r2SCAN run on Cd2Bi2S4IBr (Cm), biaxially strained by +1.2% in the (001) plane finished: directional harmonic mean hole mass ⟨1/mh*⟩⁻¹ = 1.227 m_e, E(ε) − E(0) = 1.401 meV per atom, ⟨σ∥⟩ (tension positive) = 0.777 GPa
PBEsol run on CsRbO (F-43m), biaxially strained by -1.5% in the (001) plane (remark: doubtful) finished: directional harmonic mean hole mass ⟨1/mh*⟩⁻¹ = 2.194 m_e
rSCAN run on In2Ga3N5 (C2), -3% uniaxial strain along [010] finished: directional harmonic mean hole mass ⟨1/mh*⟩⁻¹ = 0.263 m_e
LDA run on magnesite (MgCO3) (R-3c) finished: directional harmonic mean hole mass ⟨1/mh*⟩⁻¹ = 3.091 m_e
PBEsol run on In3Al2P3As2 (Cm), -1.5% biaxial strain in the (001) plane finished: directional harmonic mean hole mass ⟨1/mh*⟩⁻¹ = 0.344 m_e, E(ε) − E(0) = 4.047 meV per atom, ⟨σ∥⟩ (tension positive) = -1.779 GPa
PBE run on HfSnGeSi3N8 (Pm), at 6 GPa (remark: doubtful) finished: directional harmonic mean hole mass ⟨1/mh*⟩⁻¹ = 1.474 m_e
PBE+D3(BJ) run on WMo3S8 (Imm2), strained +1.8% in shear between [100] and [001] finished: directional harmonic mean hole mass ⟨1/mh*⟩⁻¹ = 0.699 m_e, E(ε) − E(0) = 1.603 meV per atom, σ_shear = 1.643 GPa
PBEsol run on TlSbSn2O6 (Amm2) (remark: doubtful) finished: directional harmonic mean hole mass ⟨1/mh*⟩⁻¹ = 0.875 m_e
GFN1-xTB (tight binding) run on W4S7Se (P3m1), strained +3.6% in shear between [1-100] and [0001] finished: directional harmonic mean hole mass ⟨1/mh*⟩⁻¹ = 0.753 m_e, E(ε) − E(0) = 0.871 meV per atom, σ_shear = 0.419 GPa
LDA run on GaAl2P3 (I-4m2), biaxially strained by +1% in the (100) plane finished: directional harmonic mean hole mass ⟨1/mh*⟩⁻¹ = 0.301 m_e, E(ε) − E(0) = 2.270 meV per atom, ⟨σ∥⟩ (tension positive) = 1.819 GPa
PW91 run on BaB2ZrO6 (R-3), biaxially strained by -3% in the (0001) plane (remark: doubtful) finished: directional harmonic mean hole mass ⟨1/mh*⟩⁻¹ = 2.442 m_e
PBE run on CuMn2InTe4 (I-42m) finished: directional harmonic mean hole mass ⟨1/mh*⟩⁻¹ = 1.698 m_e, largest local spin magnetic moment μ_spin = 3.968 μB
PBE run on HfSnO4 (Pmn21), at 2 GPa finished: directional harmonic mean hole mass ⟨1/mh*⟩⁻¹ = 1.716 m_e
MS2 run on orthorhombic perovskite YScO3 finished: directional harmonic mean hole mass ⟨1/mh*⟩⁻¹ = 0.993 m_e
LDA run on Si2GeO6 (C222), biaxially strained by +1% in the (001) plane (remark: doubtful) finished: directional harmonic mean hole mass ⟨1/mh*⟩⁻¹ = 2.696 m_e
PBEsol run on AlGaHfMoO8 (Cm), biaxially strained by -2.4% in the (010) plane (remark: doubtful) finished: directional harmonic mean hole mass ⟨1/mh*⟩⁻¹ = 7.647 m_e
MS2 run on CdZnTe2 (P-4m2) finished: directional harmonic mean hole mass ⟨1/mh*⟩⁻¹ = 0.203 m_e
vdW-DF-C09 run on La2ScInO6 (P21/c), +2.4% biaxial strain in the (001) plane, other dimensions held finished: directional harmonic mean hole mass ⟨1/mh*⟩⁻¹ = 1.311 m_e
PBE run on InGaSSe, sheet, -1% uniaxial strain along a shortest lattice vector finished: directional harmonic mean hole mass ⟨1/mh*⟩⁻¹ = 0.293 m_e, E(ε) − E(0) = 0.703 meV per atom, uniaxial stress (tension positive) = -0.586 N/m
PBE run on Sn3SiO8 (Cmmm) finished: directional harmonic mean hole mass ⟨1/mh*⟩⁻¹ = 1.598 m_e
GFN1-xTB (tight binding) run on SnSi7C8 (Pm) finished: directional harmonic mean hole mass ⟨1/mh*⟩⁻¹ = 1.151 m_e, Voigt–Reuss–Hill shear modulus = 124.8 GPa, Young's modulus (Voigt–Reuss–Hill average) = 309.5 GPa, Poisson's ratio (Voigt–Reuss–Hill average) = 0.240, empirically estimated Vickers hardness = 18.85 GPa
PBEsol run on cubic Cs3Sb, +2.4% strain along the [110] axis, no transverse cell relaxation (remark: doubtful) finished: directional harmonic mean hole mass ⟨1/mh*⟩⁻¹ = 0.660 m_e
r2SCAN run on PbSc2ZrO6 (R32), at 16 GPa finished: directional harmonic mean hole mass ⟨1/mh*⟩⁻¹ = 1.677 m_e
PBE run on Bi3AsO7 (P-1), biaxially strained by +0.5% in the (001) plane finished: directional harmonic mean hole mass ⟨1/mh*⟩⁻¹ = 1.782 m_e, E(ε) − E(0) = 0.169 meV per atom, ⟨σ∥⟩ (tension positive) = 0.664 GPa